Computed values

When AlB₄V (Cmcm, no. 63) is calculated with r²SCAN, the net magnetization is 0.0 μB/atom.

When Hf₅Si₃ (I4/mcm, no. 140) is calculated with r²SCAN, the net magnetization is 0.0 μB/atom.

We ran r2SCAN+rVV10 on Mg34HgZnSe36 (P-3m1) and found that its net magnetization is 0.0 μB/atom.

We ran r2SCAN+rVV10 on In₂S₃SeTl₂ (Fmm2, no. 42) and found that its net magnetization is 0.0 μB/atom.

When CsN₄Zr₃ (P6₃/mmc, no. 194) is calculated with r2SCAN+rVV10, the net magnetization is 0.0 μB/atom.

When MnTi2N3 (I4/mmm) is calculated with r²SCAN, the net magnetization is 0.0 μB/atom.

When As₄Co₃Rh₃Sr (P6̄m2, no. 187) is calculated with r²SCAN, the net magnetization is 0.0 μB/atom.

We ran r2SCAN+rVV10 on silver gallium telluride (Pna2₁, no. 33) and found that its net magnetization is 0.0 μB/atom.

We ran r²SCAN on Mg2FeIr2 (I4/mmm) and found that its net magnetization is 0.0 μB/atom.

When O₈Si₃Ti (P2, no. 3) is calculated with HSE06, the net magnetization is 0.0 μB/atom.

When C₂TeZr₃ (R3̄m, no. 166) is calculated with r²SCAN, the net magnetization is 0.0 μB/atom.

When Ca₅GePd₂ (I4/mcm, no. 140) is calculated with r²SCAN (remark: the magnetic order is undecided), the net magnetization is 0.1 μB/atom.